Computed values

PBEsol gives the (010) facet of Ta$_2$O$_5$ [Pmmn, no. 59] (13.1 Å thin film) an E$_{vac}$ − E$_{VBM}$ of 5.67 eV.

r²SCAN+rVV10 gives Sb substituting for S in PdSeS [P21/c] (1 in 8) a unit-cell parameter a of 5.739 Å, a length of lattice vector b of 5.829 Å, a cell length c of 7.190 Å, a mean distance between the dopant and its 3 nearest neighbours of 2.538 Å and a volumetric strain based on volume per atom of -2.435 %.

GW (G0W0 from PBE) predicts that InAl3P2Sb2 [Pmm2] has a theoretical band gap of 0.95 eV.

HSE06@PBE predicts that the (11-20) surface of PbSnSTe [R3m] (8.8 Å film) has a theoretical band gap of 1.42 eV.

PBEsol gives the (111) facet of Pt$_3$Au [Pm-3m, no. 221] (4.6 Å thin film) (remark: doubtful) an average DOS within approximately ±0.2 eV of the Fermi level of 1.531 states/eV per atom.

PBEsol predicts that the (010) surface of MgCd2SeTe2 [Cm] (11.2 Å film) has an E$_{vac}$ − E$_{VBM}$ of 5.60 eV.

PBE gives the (100) facet of HfZrCN [Pmn2$_1$, no. 31] (8.1 Å thin film) a surface energy σ of 2.69 J/m2.

HSE06@PBE gives a nanosheet of ordered Hf$_{0.75}$Zr$_{0.25}$SSe [P3m1, no. 156] (2-layer stack) (remark: doubtful) an electron affinity χ of 4.71 eV.

PBEsol gives the (11-20) facet of Pb$_2$CGe [R3m, no. 160] (4.0 Å thin film) an E$_{vac}$ − E$_{VBM}$ of 4.47 eV.

r²SCAN+D3(BJ) gives a nanosheet of ordered InTe$_{0.25}$Se$_{0.25}$S$_{0.5}$ [Pm, no. 6] (2-layer stack) (remark: doubtful) an E$_{vac}$ − E$_{VBM}$ of 5.66 eV.

AM05 predicts that B$_4$Sb$_3$As [P-43m, no. 215] has a transverse wave speed c$_T$ in a polycrystalline solid of 3.958 km/s and a Debye temperature from elastic wave velocities of 506.6 K.

r2SCAN gives the (11-20) facet of Cd$_2$HgS$_2$Te [P3m1, no. 156] (6.4 Å thin film) an electron affinity χ of 4.20 eV.